Crystal & System & Theory & Remark & Result \\
\hline
a-HfO2 with an OH site density of 6.7 sites/nm² & reaction O-H* + InMe3 → O-InMe2* + CH4 (InMe3 = trimethylindium) at a full inhibitor layer of butanethiol (bound by BuSH + OH* → C4H9S* + H2O; 3.3 per nm²), less one molecule per cell,, supercell area of 1.19 nm² & rev-vdW-DF2//r2SCAN+rVV10 & not checked against measurements; one patch of a glass that a learned potential made & transition-state level, with the zero of energy at the separated reactants -0.17 eV; activation energy Ea referenced to the adsorbed state 0.69 eV; ETS(inhibited) − ETS(uninhibited), each at its best site 0.39 eV; ΔE, separated reactants → adsorbed products -1.76 eV; E(separated products) − E(separated reactants) -1.61 eV \\
bare Ru(0001) & tetraisopropoxohafnium adsorbed on a full inhibitor layer of (dimethylamino)trimethylsilane (bound by SiMe3(NMe2) → SiC5H14N* + ½ H2; 1.9 per nm²), 1.57 nm² cell, gas at 10 Pa & transition-state theory on r2SCAN+rVV10 & not checked against measurements; with estimated vibrations & base-10 logarithm of the equilibrium fractional coverage of the intact adsorbate at 250 °C, without reactions -8.7 \\
clean W(110) & tetrakis(dimethylamido)hafnium adsorbed on a full inhibitor layer of dichlorodimethylsilane (bound by SiMe2Cl2 → SiC2H6* + 2 Cl*; 2.0 per nm²), less one molecule per cell,, 1.48 nm² surface unit cell, gas-phase pressure of 10 Pa & transition-state theory on optB88-vdW//r2SCAN+rVV10 & not checked against measurements; with estimated vibrations & base-10 logarithm of the equilibrium fractional coverage of the intact adsorbate at 250 °C, without reactions -5.3 \\
amorphous Si3N4 with 4.3 F and 4.3 NH per nm² & reaction N-H* + Ru(EtCp)2 → N-Ru(EtCp)* + EtCpH (Ru(EtCp)2 = bis(ethylcyclopentadienyl)ruthenium), 1.16 nm² cell & rev-vdW-DF2//r2SCAN+rVV10 & not checked against measurements; its edge-sharing tetrahedra may be unusually reactive; one patch of a glass that a learned potential made; the slab has a lower form & ΔE, separated reactants → adsorbed products 0.62 eV; E(separated products) − E(separated reactants) 2.34 eV; gaseous product desorption energy 1.72 eV \\